Simulation summary

Cs2AgVSe4 (Fddd) | the Bethe-Salpeter equation (on r2SCAN's bands) | lowest singlet exciton binding energy from the Bethe–Salpeter equation 1.018 eV | energy of the first non-dark singlet exciton relative to the lowest singlet 204 meV | energy of the lowest singlet exciton relative to the lowest triplet 133.5 meV
tetragonal BaWS₄ (I4₁/a) | the Bethe-Salpeter equation (on r2SCAN's bands) | lowest singlet exciton binding energy from the Bethe–Salpeter equation 0.666 eV | energy of the lowest singlet exciton relative to the lowest triplet 170.1 meV | polarization-maximized oscillator strength of the lowest bright excitonic transition 1.5 per nm³ | total oscillator strength f_tot of the first bright exciton 0.51 per nm³ | energy of the first non-dark singlet exciton relative to the lowest singlet 189 meV | energy of the first bright exciton relative to the lowest singlet 189 meV
Rb2ErCl5 (Pnma) | the Bethe-Salpeter equation (on r2SCAN's bands) | lowest singlet exciton binding energy from the Bethe–Salpeter equation 1.479 eV | energy of the lowest singlet exciton relative to the lowest triplet 218.6 meV | energy of the first non-dark singlet exciton relative to the lowest singlet 6 meV | energy separation from S1 to the first bright excitonic state 338 meV
CsBr2Cl (P63/mmc) | the Bethe-Salpeter equation (on r2SCAN's bands) | lowest singlet exciton binding energy from the Bethe–Salpeter equation 0.759 eV | energy of the lowest singlet exciton relative to the lowest triplet 395.6 meV | polarization-maximized oscillator strength of the lowest bright excitonic transition 37.6 per nm³ | total oscillator strength f_tot of the first bright exciton 12.53 per nm³ | energy of the first non-dark singlet exciton relative to the lowest singlet 17 meV | energy separation from S1 to the first bright excitonic state 17 meV
pyrochlore scandium pyrogermanate, gap: G0W0 | the Bethe-Salpeter equation (on r2SCAN's bands) | lowest singlet exciton binding energy from the Bethe–Salpeter equation 0.898 eV | energy separation from S1 to the first bright excitonic state 161 meV | energy of the first non-dark singlet exciton relative to the lowest singlet 161 meV | total oscillator strength f_tot of the first bright exciton 0.49 per nm³ | polarization-maximized oscillator strength of the lowest bright excitonic transition 0.5 per nm³ | energy of the lowest singlet exciton relative to the lowest triplet 21.8 meV
SbAs7Cl20 (P1) | the Bethe-Salpeter equation (on r2SCAN's bands) | lowest singlet exciton binding energy from the Bethe–Salpeter equation 1.339 eV | energy of the first non-dark singlet exciton relative to the lowest singlet 373 meV | energy of the lowest singlet exciton relative to the lowest triplet 1351.4 meV
AgMg2AlS4 (I-42m) | the Bethe-Salpeter equation (on r2SCAN's bands) | lowest singlet exciton binding energy from the Bethe–Salpeter equation 0.205 eV | energy of the lowest singlet exciton relative to the lowest triplet 63.2 meV | polarization-maximized oscillator strength of the lowest bright excitonic transition 1.4 per nm³ | total oscillator strength f_tot of the first bright exciton 0.46 per nm³ | energy of the first non-dark singlet exciton relative to the lowest singlet 0.000 meV | energy of the first bright exciton relative to the lowest singlet 0.000 meV
orthorhombic Rb₃CuO₂F₂ (Pmma) | the Bethe-Salpeter equation (on r2SCAN's bands) | lowest singlet exciton binding energy from the Bethe–Salpeter equation 2.353 eV | energy of the lowest singlet exciton relative to the lowest triplet 599.5 meV | polarization-maximized oscillator strength of the lowest bright excitonic transition 11.5 per nm³ | total oscillator strength f_tot of the first bright exciton 3.82 per nm³ | energy of the first non-dark singlet exciton relative to the lowest singlet 620 meV | energy separation from S1 to the first bright excitonic state 1229 meV
monoclinic (Se₄)(SO₃F)₂ (C2/m) | the Bethe-Salpeter equation (on r2SCAN's bands) | lowest singlet exciton binding energy from the Bethe–Salpeter equation 0.739 eV | energy separation from S1 to the first bright excitonic state 0.000 meV | energy of the first non-dark singlet exciton relative to the lowest singlet 0.000 meV | total oscillator strength f_tot of the first bright exciton 0.97 per nm³ | polarization-maximized oscillator strength of the lowest bright excitonic transition 2.9 per nm³ | energy of the lowest singlet exciton relative to the lowest triplet 779.3 meV
orthorhombic barium metavanadate (Pbam) | the Bethe-Salpeter equation (on r2SCAN's bands) | lowest singlet exciton binding energy from the Bethe–Salpeter equation 0.872 eV | energy separation from S1 to the first bright excitonic state 393 meV | energy of the first non-dark singlet exciton relative to the lowest singlet 71 meV | total oscillator strength f_tot of the first bright exciton 1.01 per nm³ | polarization-maximized oscillator strength of the lowest bright excitonic transition 3.0 per nm³ | energy of the lowest singlet exciton relative to the lowest triplet 46.9 meV
LiDy4MgHfTaO12 (P-1), gap: G0W0 | the Bethe-Salpeter equation (on r2SCAN's bands) | lowest singlet exciton binding energy from the Bethe–Salpeter equation 0.975 eV | energy separation from S1 to the first bright excitonic state 145 meV | energy of the first non-dark singlet exciton relative to the lowest singlet 50 meV | total oscillator strength f_tot of the first bright exciton 0.43 per nm³ | polarization-maximized oscillator strength of the lowest bright excitonic transition 1.3 per nm³ | energy of the lowest singlet exciton relative to the lowest triplet 234.6 meV
monoclinic ditellurium pentoxide (C2/c) | the Bethe-Salpeter equation (on r2SCAN's bands) | lowest singlet exciton binding energy from the Bethe–Salpeter equation 0.604 eV | energy separation from S1 to the first bright excitonic state 0.000 meV | energy of the first non-dark singlet exciton relative to the lowest singlet 0.000 meV | total oscillator strength f_tot of the first bright exciton 0.83 per nm³ | polarization-maximized oscillator strength of the lowest bright excitonic transition 2.5 per nm³ | energy of the lowest singlet exciton relative to the lowest triplet 261.1 meV
tetragonal BaNbO₂N (P4mm), gap: G0W0 | the Bethe-Salpeter equation (on r2SCAN's bands) | lowest singlet exciton binding energy from the Bethe–Salpeter equation 0.301 eV | energy of the first bright exciton relative to the lowest singlet 175 meV | energy of the first non-dark singlet exciton relative to the lowest singlet 175 meV | total oscillator strength f_tot of the first bright exciton 0.32 per nm³ | polarization-maximized oscillator strength of the lowest bright excitonic transition 0.5 per nm³ | energy of the lowest singlet exciton relative to the lowest triplet 43.5 meV
orthorhombic K₃CuO₂F₂ (Immm) | the Bethe-Salpeter equation (on r2SCAN's bands) | lowest singlet exciton binding energy from the Bethe–Salpeter equation 2.399 eV | energy of the lowest singlet exciton relative to the lowest triplet 627.9 meV | polarization-maximized oscillator strength of the lowest bright excitonic transition 1.5 per nm³ | total oscillator strength f_tot of the first bright exciton 0.51 per nm³ | energy of the first non-dark singlet exciton relative to the lowest singlet 1489 meV | energy separation from S1 to the first bright excitonic state 1489 meV
(C2H6)(CH4)(HCl)2(PBrF2) (P1) | the Bethe-Salpeter equation (on r2SCAN's bands) | lowest singlet exciton binding energy from the Bethe–Salpeter equation 2.969 eV | energy of the lowest singlet exciton relative to the lowest triplet 1566.0 meV | polarization-maximized oscillator strength of the lowest bright excitonic transition 0.4 per nm³ | total oscillator strength f_tot of the first bright exciton 0.13 per nm³ | energy of the first non-dark singlet exciton relative to the lowest singlet 0.000 meV | energy separation from S1 to the first bright excitonic state 0.000 meV
Ba4YBi2SbO12 (P4/mmm) | the Bethe-Salpeter equation (on r2SCAN's bands) | lowest singlet exciton binding energy from the Bethe–Salpeter equation 0.127 eV
rhombohedral Sr₇Y₂O₁₀ (R3̄m), gap: G0W0 | the Bethe-Salpeter equation (on r2SCAN's bands) | lowest singlet exciton binding energy from the Bethe–Salpeter equation 0.581 eV
triclinic GaAlH₄S₂BrCl₅ (P1), gap: G0W0 | the Bethe-Salpeter equation (on r2SCAN's bands) | lowest singlet exciton binding energy from the Bethe–Salpeter equation 1.472 eV | energy separation from S1 to the first bright excitonic state 402 meV | energy of the first non-dark singlet exciton relative to the lowest singlet 0.000 meV | total oscillator strength f_tot of the first bright exciton 0.68 per nm³ | polarization-maximized oscillator strength of the lowest bright excitonic transition 2.0 per nm³ | energy of the lowest singlet exciton relative to the lowest triplet 366.2 meV
monoclinic sodium orthotantalate (C2/c), gap: G0W0 | the Bethe-Salpeter equation (on r2SCAN's bands) | lowest singlet exciton binding energy from the Bethe–Salpeter equation 1.969 eV | energy separation from S1 to the first bright excitonic state 207 meV | energy of the first non-dark singlet exciton relative to the lowest singlet 44 meV | total oscillator strength f_tot of the first bright exciton 0.13 per nm³ | polarization-maximized oscillator strength of the lowest bright excitonic transition 0.4 per nm³ | energy of the lowest singlet exciton relative to the lowest triplet 476.2 meV
triclinic H₈SiBC₄N (P1̄) | the Bethe-Salpeter equation (on r2SCAN's bands) | lowest singlet exciton binding energy from the Bethe–Salpeter equation 0.674 eV | energy separation from S1 to the first bright excitonic state 0.000 meV | energy of the first non-dark singlet exciton relative to the lowest singlet 0.000 meV | total oscillator strength f_tot of the first bright exciton 0.83 per nm³ | polarization-maximized oscillator strength of the lowest bright excitonic transition 2.5 per nm³ | energy of the lowest singlet exciton relative to the lowest triplet 979.3 meV
tetragonal molybdenum oxytetrafluoride (P4/n), gap: G0W0 | the Bethe-Salpeter equation (on r2SCAN's bands) | lowest singlet exciton binding energy from the Bethe–Salpeter equation 3.456 eV | energy separation from S1 to the first bright excitonic state 981 meV | energy of the first non-dark singlet exciton relative to the lowest singlet 0.000 meV | total oscillator strength f_tot of the first bright exciton 0.30 per nm³ | polarization-maximized oscillator strength of the lowest bright excitonic transition 0.4 per nm³ | energy of the lowest singlet exciton relative to the lowest triplet 312.4 meV
triclinic RhTa₉O₂₄ (P1) | the Bethe-Salpeter equation (on r2SCAN's bands) | lowest singlet exciton binding energy from the Bethe–Salpeter equation 1.335 eV | energy of the first non-dark singlet exciton relative to the lowest singlet 931 meV | energy of the lowest singlet exciton relative to the lowest triplet 445.3 meV
Sr2PdTiO5 (Cmcm) | the Bethe-Salpeter equation (on r2SCAN's bands) | lowest singlet exciton binding energy from the Bethe–Salpeter equation 0.665 eV | energy of the first non-dark singlet exciton relative to the lowest singlet 665 meV | energy of the lowest singlet exciton relative to the lowest triplet 370.5 meV
monoclinic potassium molybdate (C2/m), gap: G0W0 | the Bethe-Salpeter equation (on r2SCAN's bands) | lowest singlet exciton binding energy from the Bethe–Salpeter equation 3.039 eV | energy separation from S1 to the first bright excitonic state 362 meV | energy of the first non-dark singlet exciton relative to the lowest singlet 362 meV | total oscillator strength f_tot of the first bright exciton 0.10 per nm³ | polarization-maximized oscillator strength of the lowest bright excitonic transition 0.3 per nm³ | energy of the lowest singlet exciton relative to the lowest triplet 417.2 meV